r2SCAN ΔSCF on r2SCAN+rVV10 geometries predicts that a C atom (bonded to 3 H and N; C-N 1.45 Å; one of 3 alike) of intact adsorbed Hf(NEtMe)4 on a-SiO2 with F coverage of 4.1 nm⁻² (adsorbed at a surface density of 0.69 × 10¹⁴ per cm²) (remark: not checked against measurements; one small patch, and a learned potential made the glass; the surface is metastable, as it has a lower form) has a core-level shift of C 1s, referenced to C bonded to 3 H and N in isolated Hf(NEtMe)4, mean of 4 such atoms of 0.52 eV, an initial state contribution to the C 1s XPS shift relative to C bonded to 3 H and N in Hf(NEtMe)4 vapour, mean of 4 such atoms of 1.04 eV and a final-state (screening) contribution to the C 1s core-level shift relative to C bonded to 3 H and N in gaseous Hf(NEtMe)4, a mean over 4 such atoms of -0.52 eV. r2SCAN ΔSCF on r2SCAN+rVV10 geometries gives a C atom (bonded to H and 2 C) of intact adsorbed acetylacetone (enol) on aminated m-HfO2(001) with 3.8 bridging NH2/nm² and 3.8 bridging OH/nm² (adsorbed at a surface density of 0.95 × 10¹⁴ per cm²) (remark: not checked against measurements; the surface is metastable, as it has a lower form; at best metastable, as a reacted form is lower) a C 1s core-level shift with respect to the C bound to H and 2 C atoms in gaseous Hacac of -0.26 eV, an initial-state part of the C 1s shift (relative to C bonded to H and 2 C in gaseous Hacac) of 0.82 eV and a final-state (screening) part of the C 1s shift (relative to C bonded to H and 2 C in gaseous Hacac) of -1.08 eV. r2SCAN ΔSCF on r2SCAN+rVV10 geometries predicts that a C atom (in a molecule with no bond to the surface; bonded to 3 C and Ru; one of 2 alike) of intact adsorbed tricarbonyl(2,3-dimethylbutadiene)ruthenium on a-Al2O3 (7.2 OH/nm²) (adsorbed at a surface density of 0.90 × 10¹⁴ per cm²) (remark: not checked against measurements; one small patch, and a learned potential made the glass; the surface is metastable, as it has a lower form) has a core-level C 1s binding-energy shift (relative to C bonded to 3 C and Ru in gaseous Ru(dmbd)(CO)3) of -0.47 eV, an initial-state part of the C 1s shift (relative to C bonded to 3 C and Ru in gaseous Ru(dmbd)(CO)3) of 0.28 eV and a final-state (screening) part of the C 1s shift (relative to C bonded to 3 C and Ru in gaseous Ru(dmbd)(CO)3) of -0.75 eV. HSE06 ΔSCF on r2SCAN+rVV10 geometries predicts that a C atom (in C2H5; bonded to 3 H and C) of the adsorbed product of the step Ge-H* + ZnEt2 → Ge-Et* + ZnHEt on H-terminated Ge(100)-(2×1) (one H per dimer atom) (adsorbed at a surface density of 0.78 × 10¹⁴ per cm²) (remark: not checked against measurements; the product may have lower forms) has a ΔEB(C 1s) versus C bonded to 3 H and C in ZnEt2 vapour of -1.06 eV. CCSD(T) with a fixed core hole on r2SCAN+rVV10 geometries predicts that a C atom (bonded to 3 H and N; one of 2 alike) of gaseous ethyldimethylamine (NEtMe2) (gas phase, single molecule) has a C 1s CLS relative to C coordinated to 4 H in an isolated CH4 molecule of 0.37 eV. PBEsol ΔSCF on r2SCAN+rVV10 geometries gives a C atom (bonded to 3 H and N; one of 6 alike) of intact adsorbed SiH(NMe2)3 on clean m-ZrO2(-111) (adsorbed at a surface density of 0.75 × 10¹⁴ per cm²) (remark: not checked against measurements) a C 1s core-level shift relative to C bonded to 3 H and N in gas-phase SiH(NMe2)3 of -0.59 eV. RPBE ΔSCF on r2SCAN+rVV10 geometries gives a C atom (in C4H12NSi; bonded to 3 H and C; one of 3 alike) of the adsorbed product of the step SiH2(NHtBu)2 → SiH2(NHtBu)* + NHtBu* on TiN(100) (clean surface) (adsorbed at a surface density of 0.86 × 10¹⁴ per cm²) (remark: not checked against measurements; the program warned about the relaxation's electronic state; the product may have lower forms; the hole is probably overscreened in this small cell) a core-level C 1s binding-energy shift (relative to C bonded to 3 H and C in gaseous SiH2(NHtBu)2, after adding the adsorbate-free surface's work function) of -1.27 eV. PBEsol ΔSCF on r2SCAN+rVV10 geometries gives a C atom (bonded to 3 H and N, and to Rh of the surface) of intact adsorbed Ta(NMe2)5 on bare Rh(111) (coverage 1.01 per nm²) (remark: not checked against measurements; at best metastable, as a reacted form is lower) a C 1s binding energy plus the adsorbate-free surface's work function, minus the 1s binding energy of C bonded to 3 H and N in gas-phase Ta(NMe2)5 of -0.20 eV.